Computed values

a shorted capacitor of polar (Pca21) Hf0.5Zr0.5O2 (001) between Mo(110) electrodes, 10 cation planes thick, ordered alloy, bcc Mo strained to fit the film, abrupt single-domain model, polarization counted from cubic fluorite by r2SCAN+rVV10 (remark: this method missed its lab check; includes any change in the interface's bonding) -> change in the electron barrier on polarization switching (pointing away from the electrode minus toward it) 0.12 eV, effective screening length 0.010 Å
TiN/o-ZrO2/TiN stack in short circuit ((001)-oriented Pca2_1 film, Ti-terminated (111) electrodes), 8 cation planes thick, rock-salt TiN strained to fit the film, abrupt single-domain model, polarization counted from cubic fluorite, with 1/2 F added for each outermost cation at its top interface, at the bottom electrode by PBEsol with a finer k-mesh on r2SCAN+rVV10 geometries (remark: the same calculation in r2SCAN+rVV10 missed its lab check; a band edge is near the Fermi level in r2SCAN+rVV10, so carriers may spill into the film; electrons in the film probably pin an interface's barrier; includes any change in the interface's bonding) -> change in the electron barrier on polarization switching (pointing away from the electrode minus toward it) 0.47 eV
Pca2_1 HfO2(001) ferroelectric capacitor with RuAl(110) top and bottom electrodes in short circuit, 8 cation layers, mismatch taken up by straining the CsCl-type RuAl, abrupt interfaces, no domain walls, P = 0 taken at cubic fluorite by LDA on r2SCAN+rVV10 geometries (remark: the same calculation in r2SCAN+rVV10 missed its lab check; includes any change in the interface's bonding) -> change in the electron barrier on polarization switching (pointing away from the electrode minus toward it) -0.63 eV
ferroelectric Pca2_1 ZrO2(111) film sandwiched between Ru(0001) electrodes under short-circuit conditions, 6 cation planes thick, hcp Ru strained to fit the film, abrupt single-domain model, polarization counted from cubic fluorite, with 1/2 O added for each outermost cation at its top interface, at the bottom electrode by RPBE on r2SCAN+rVV10 geometries (remark: the same calculation in r2SCAN+rVV10 missed its lab check; includes any change in the interface's bonding) -> change in the electron barrier on polarization switching (pointing away from the electrode minus toward it) -0.18 eV
ferroelectric Pca2_1 ZrO2(001) film sandwiched between Mo(110) electrodes under short-circuit conditions, 8 cation planes thick, bcc Mo strained to fit the film, abrupt single-domain model, polarization counted from cubic fluorite, with 1 O added for each outermost cation at its top interface, at the top electrode by RPBE on r2SCAN+rVV10 geometries (remark: the same calculation in r2SCAN+rVV10 missed its lab check; includes any change in the interface's bonding) -> change in the electron barrier on polarization switching (pointing away from the electrode minus toward it) 0.20 eV
ferroelectric Pca2_1 Hf0.5Zr0.5O2(111) film sandwiched between Ru(0001) electrodes under short-circuit conditions, 6 cation planes thick, ordered alloy, hcp Ru strained to fit the film, abrupt single-domain model, polarization counted from cubic fluorite, with Pt in place of the metal of the electrode's first plane at its top interface, at the top electrode by r2SCAN+rVV10 (remark: this method missed its lab check; includes any change in the interface's bonding) -> change in the electron barrier on polarization switching (pointing away from the electrode minus toward it) 0.23 eV, effective screening length 0.031 Å
ferroelectric Pca2_1 Hf0.5Zr0.5O2(001) film sandwiched between W(110) electrodes under short-circuit conditions, 8 cation planes thick, ordered alloy, bcc W strained to fit the film, abrupt single-domain model, polarization counted from cubic fluorite, with W in place of all the outermost cations and 1 O added for each outermost cation at its top interface, at the bottom electrode by RPBE on r2SCAN+rVV10 geometries (remark: the same calculation in r2SCAN+rVV10 missed its lab check; includes any change in the interface's bonding) -> change in the electron barrier on polarization switching (pointing away from the electrode minus toward it) -0.46 eV
shorted capacitor of wurtzite Al0.67Sc0.33N (0001) on Pt(111) and under W-ended WN(0001), 8 cation planes thick, ordered alloy with zigzag chains of the rarer cation, fcc Pt and NiAs-type WN strained to fit the film, abrupt single-domain model, at the bottom electrode by r2SCAN+rVV10 (remark: this method missed its lab check; includes any change in the interface's bonding) -> change in the electron barrier on polarization switching (pointing away from the electrode minus toward it) -0.43 eV, effective screening length -0.017 Å